Q: What does r²SCAN give for SrLa2P2N6 in P-1?
A: The La 5d electron count per atom (filled states) is 1.3, the occupied La 5d band centre relative to the VBM is -3.00 eV, the La 4f electron count per atom (filled states) is 0.2, the occupied La 4f band centre relative to the VBM is -1.95 eV, the P 3p electron count per atom (filled states) is 1.5 and the occupied P 3p band centre relative to the VBM is -4.59 eV.

Task: estimate the r²SCAN result for AuSbOS in P21.
Answer: O 2p electron count per atom (filled states) 5.0, occupied O 2p band centre relative to the VBM -3.66 eV, S 3p electron count per atom (filled states) 4.6 and occupied S 3p band centre relative to the VBM -3.13 eV

Q: What does r²SCAN give for La3Cu2Ga4 in C2/m?
A: The La 5d electron count per atom (filled states) is 2.1, the DOS-weighted average of E − EF over occupied La 5d states is -2.01 eV, the La 4f electron count per atom (filled states) is 0.1, the DOS-weighted average of E − EF over occupied La 4f states is -1.28 eV, the Cu 3d electron count per atom (filled states) is 9.7 and the DOS-weighted average of E − EF over occupied Cu 3d states is -2.95 eV.

Task: estimate the r²SCAN result for BaYNi2P2 in P-3m1.
Answer: Ba 5p electron count per atom (filled states) 6.0, DOS-weighted average of E − EF over occupied Ba 5p states -13.66 eV, Y 4d electron count per atom (filled states) 2.1, Ni 3d electron count per atom (filled states) 9.0, DOS-weighted average of E − EF over occupied Ni 3d states -1.74 eV and P 3p electron count per atom (filled states) 4.2

Q: What does r²SCAN give for MgCoIrSn in F-43m?
A: The Sn 5p electron count per atom (filled states) is 3.2 and the DOS-weighted average of E − EF over occupied Sn 5p states is -4.24 eV.

Q: What does r²SCAN give for Mn2Si in Pnma?
A: The Mn 3d electron count per atom (filled states) is 5.9, the DOS-weighted average of E − EF over occupied Mn 3d states is -2.29 eV, the Si 3p electron count per atom (filled states) is 3.2 and the DOS-weighted average of E − EF over occupied Si 3p states is -4.25 eV.

Q: What does r²SCAN give for LaCoNi in P-6m2?
A: The Ni 3d electron count per atom (filled states) is 8.9 and the DOS-weighted average of E − EF over occupied Ni 3d states is -1.96 eV.

Task: estimate the r2SCAN+rVV10 result for C5H12CdCl3N in Cc.
Answer: N 2p electron count per atom (filled states) 4.0, occupied N 2p band centre relative to the VBM -7.19 eV, H 1s electron count per atom (filled states) 0.7, occupied H 1s band centre relative to the VBM -4.69 eV, Cd 4d electron count per atom (filled states) 10 and occupied Cd 4d band centre relative to the VBM -6.36 eV